DFT results

Task: estimate the HSE06 result for ScSbSe [P4/nmm, tetragonal] (uniaxial strain ε = +4.5% along [001]) (remark: doubtful).
Answer: elastic strain energy 13.46 meV per atom

Q: What does PBEsol give for TiSi4TaC6 [P3m1] (+2.4% biaxial strain in the (10-10) plane)?
A: The elastic strain energy is 17.38 meV per atom and the mean in-plane stress (negative in compression) is 9.934 GPa.

Task: estimate the r2SCAN result for ScInGaN3 [P3m1, trigonal] (uniaxial strain ε = +0.75% along [0001]).
Answer: elastic strain energy 0.695 meV per atom and uniaxial stress (tension positive) 2.883 GPa

Q: What does PBEsol give for Sr2OI2 [Ibam, orthorhombic] (+2% biaxial strain in (100), no Poisson relaxation)?
A: The elastic strain energy is 5.514 meV per atom and the mean in-plane stress (negative in compression) is 1.369 GPa.

Q: What does TPSS give for ScGa2AlN4 [Cmmm, orthorhombic] (biaxial ε∥ = +2%, (010) plane)?
A: The elastic strain energy is 7.456 meV per atom and the mean in-plane stress (negative in compression) is 6.118 GPa.

Task: estimate the PET-MAD-S 1.6 (machine-learned potential) result for SiGe [P3m1, trigonal] (biaxial ε∥ = +3%, (0001) plane).
Answer: elastic strain energy 20.55 meV per atom and mean in-plane stress (negative in compression) 4.900 GPa

Task: estimate the PET-MAD-S 1.6 (machine-learned potential) result for Ca2BiSb2 [Immm, orthorhombic] (biaxial ε∥ = +2.4%, (100) plane).
Answer: elastic strain energy 7.311 meV per atom and mean in-plane stress (negative in compression) 1.544 GPa

Task: estimate the Tersoff (force field) result for 2H-SiC (biaxial ε∥ = -0.75%, (11-20) plane).
Answer: elastic strain energy 2.077 meV per atom and mean in-plane stress (negative in compression) -4.458 GPa

Task: estimate the MACE-MPA-0 (machine-learned potential) result for GaPO4 [I-4] (+0.5% uniaxial strain along [110]).
Answer: elastic strain energy 0.045 meV per atom and uniaxial stress (tension positive) 0.178 GPa

Task: estimate the r2SCAN result for MgZn2S3 [P3m1, trigonal] (biaxial ε∥ = +0.5%, (0001) plane).
Answer: elastic strain energy 0.419 meV per atom and mean in-plane stress (negative in compression) 0.716 GPa

Task: estimate the GFN1-xTB (tight binding) result for AlB3N4 [Pm] (-1.5% uniaxial strain along [001], other dimensions held).
Answer: elastic strain energy 1.244 meV per atom and uniaxial stress (tension positive) -3.374 GPa

Q: What does MACE-MPA-0 (machine-learned potential) give for YSc2InN4 [P4/mmm] (-1% biaxial strain in the (001) plane)?
A: The elastic strain energy is 3.131 meV per atom and the mean in-plane stress (negative in compression) is -4.022 GPa.

Q: What does mBEEF give for SrHgIn2Ge [I4mm, tetragonal] (biaxial ε∥ = -0.8%, (110) plane)?
A: The elastic strain energy is 0.872 meV per atom and the mean in-plane stress (negative in compression) is -0.501 GPa.

Task: estimate the PBEsol result for Ga3AlN4 [I-42m] (-4.5% uniaxial strain along [001]).
Answer: elastic strain energy 11.09 meV per atom and uniaxial stress (tension positive) -6.542 GPa

Task: estimate the optB88-vdW result for rhombohedral BaBiO3 (+3.38% shear, axes [1-100] and [0001]) (remark: doubtful: the cells may differ in a second way, such as a distortion that only some of them made, so their differences needn't come from the stated change).
Answer: elastic strain energy 1.055 meV per atom and shear stress 1.141 GPa

Task: estimate the r2SCAN result for AlPS4 [I-4] (+1.5% biaxial strain in the (001) plane).
Answer: elastic strain energy 0.636 meV per atom and mean in-plane stress (negative in compression) 0.354 GPa